Calculated properties

With DFT (r2SCAN), we obtain for Co3 Mo1 Ni3 (P2_1/m) a formation energy of 0.03 eV/atom.
Calculations on Cr1 Nb1 Ru1 Se6 (Cm) with r²SCAN+rVV10 yield a formation energy of -0.68 eV/atom.
With DFT (r2SCAN), we obtain for Al5 Be1 Rh6 (P4/mmm) a formation energy of -1.10 eV/atom.
Calculations on Cr2 Cu1 O6 (P4_2/mnm) with r²SCAN+U+rVV10 yield a formation energy of -1.48 eV/atom.
Calculations on Ir1 S1 Th2 (I4_1/amd) with DFT (r2SCAN) yield a formation energy of -1.58 eV/atom.
With r²SCAN+rVV10, we obtain for Au3 P3 Ru1 (P2_1/m) a formation energy of -0.27 eV/atom.
With r²SCAN+U, we obtain for Sr2YGaO5 (P21/c) a formation energy of -3.13 eV/atom.
With DFT (r2SCAN), we obtain for Na1 Pd1 Zn1 (Pmmm) a formation energy of -0.38 eV/atom.
With DFT (r2SCAN), we obtain for Al4 Fe16 Ge3 O32 (P1) a formation energy of -1.90 eV/atom.
With r²SCAN+U, we obtain for Cr2 Li1 Nb1 O8 V1 (Cc) a formation energy of -2.48 eV/atom.
With r²SCAN+rVV10, we obtain for Cu5 S4 Y1 (P2_1/c) a formation energy of -0.75 eV/atom.
Calculations on As1 Cd1 Ga1 O1 (P-1) with r²SCAN+rVV10 yield a formation energy of -0.94 eV/atom.